PBEsol on HSE06 geometries gives a N-for-O substitution neighboring a Mg-for-Al substitution in alpha-Al2O3 (charge 0, spin 1, about C1 symmetry, nucleus: O with 3 Al at 1.83 to 1.94 Å and 1 Mg at 2.07 Å, 2.7 Å from the atom with the most spin) an isotropic hyperfine parameter a for ¹⁷O of -4.19 MHz, a uniaxial hyperfine constant b of the oxygen-17 nucleus (A∥ = a + 2b) of -6.00 MHz and a local spin population from Voronoi analysis of 0.070 electrons. PBEsol on HSE06 geometries gives a Mg-for-Hf substitution neighboring a F-for-O substitution in monoclinic HfO2 (P21/c) (charge 0, spin 1/2, on the O site with 3 Hf at a mean 2.08 Å, about C1 symmetry, nucleus: O with 3 Hf at 2.03 to 2.16 Å, 2.88 Å from the atom with the most spin) (remark: this charge is never the stable one) an isotropic hyperfine parameter a for ¹⁷O of -2.97 MHz, a uniaxial hyperfine constant b of the oxygen-17 nucleus (A∥ = a + 2b) of -8.22 MHz, a ¹⁷O quadrupolar coupling constant C_Q of -1.00 MHz and a local spin population from Voronoi analysis of 0.051 electrons. HSE06 hybrid DFT predicts that a Ta-for-Zr substitution neighboring a Ca-for-Zr substitution in monoclinic O2Zr (P21/c) (charge -2, spin 1/2, about C1 symmetry, nucleus: O with 3 Zr at 2.10 to 2.31 Å and 1 Ta at 2.24 Å, 2.24 Å from the atom with the most spin) has an isotropic hyperfine parameter a for ¹⁷O of 0.03 MHz, a uniaxial hyperfine constant b of the oxygen-17 nucleus (A∥ = a + 2b) of -3.74 MHz, a ¹⁷O quadrupolar coupling constant C_Q of -1.09 MHz, an EFG asymmetry parameter η of 0.75, a local spin population from Voronoi analysis of 0.039 electrons and a N_p↑ − N_p↓ in the atom's PAW sphere of 0.007 electrons.